Crystal & Case & Theory & Remark & Core-level C 1s binding-energy shift (relative to C bonded to H, 2 C and Ru in gaseous RuCp2) [eV] \\
\hline
clean surface of InGaZnO4 in the amorphous phase & C atom (bonded to H, 2 C and Ru; one of 10 alike) of intact adsorbed RuCp2, coverage = 0.86/nm2 & PBEsol ΔSCF on r2SCAN+rVV10 geometries & not checked against measurements; one small patch, and a learned potential made the glass; a bond of the surface opens & 1.07 \\